* ordered Ge1.5Si1.5N4 (space group R3): AM05 electron effective mass m* 0.40 m_0
* Hg2AsCl (space group R3m): LDA atomic volume 28.7 Å3/atom
* Ni5Th (space group P6/mmm), (0001) biaxial strain, ε = -0.75%: PBEsol out-of-plane strain ε⊥ for the (0001) orientation 0.553 %
* TaMo3As4 (space group P-6m2), +2% uniaxial strain along [0001]: optB88-vdW calculated VBM–CBM gap 0.00 eV
* VTi2ZrSi4 (space group Pmm2), pressure: 16 GPa: PBEsol calculated VBM–CBM gap 0.00 eV
* Ge2Bi2Se5 (space group P-3m1): LDA calculated smallest valence-to-conduction band gap at the same k-point 0.335 eV
* PtSnS3Se (space group P3m1): r2SCAN+rVV10 atomic volume 21.9 Å3/atom
* WMoTe4, sheet, -0.8% biaxial strain in its plane: r2SCAN electron affinity (EA) 3.74 eV
* AuAlO2 (space group P3m1): PBEsol atomic volume 12.8 Å3/atom
* HfWSi2 (space group P-6m2): PBE atomic volume 16.4 Å3/atom
* InBP2 (space group P-3m1), on the lattice of ScBP2: PBEsol calculated VBM–CBM gap 0.00 eV
* Ga6Te3Se2S, freestanding sheet: PBE0 calculated VBM–CBM gap 2.49 eV
* ordered Ga0.75Al0.25N (space group Pm): PBEsol unit-cell edge length a 5.144 Å, cell length b 3.166 Å, length of lattice vector c 5.480 Å, mass per unit volume 5.436 g/cc, average nearest-neighbour interatomic distance 1.919 Å, lattice parameter β (conventional cell) 90.04 degrees
* Ga5NP3As (space group Cm): PET-OMat-S (machine-learned potential) (remark: without LO-TO splitting) highest optical phonon frequency at Γ 540 cm^-1
* TiSi2 (space group Immm): PBEsol formation energy -0.50 eV per atom; vs experimental value: TiSi2 (Fddd): formation enthalpy -42.9 kcal/mol (298 K)
* Ni4GePt (space group P-6m2): PBEsol density of states within about 0.2 eV of the Fermi energy 1.319 states/eV per atom